rev-vdW-DF2 run on interstitially dissolved N in the subsurface region of TiSi(210) terminated by Si and Ti, axes b < c < a, the most weakly bound atom of an adsorbed layer of 5.1 N atoms/nm² (5 per cell), with the others left on the surface, most stable site 2.15 to 4.3 Å deep (remark: this method missed its lab check on pure metals) finished: energy relative to N on the surface = 0.95 eV